First-principles data

[HISS] O replacing a dangling-bond N atom whose three back-bonds go to Ga, near the Si3N4/GaN interface on the polar faces of GaN, 1.0 Å deep in GaN, interface 2, N-face (000-1) GaN/Si3N4 (remark: one site in one model; the defect moves or rebonds away from this site; not checked against measurements): passivation energy relative to molecular O2 and N2, EF at GaN mid-gap, negative when exothermic = -3.72 eV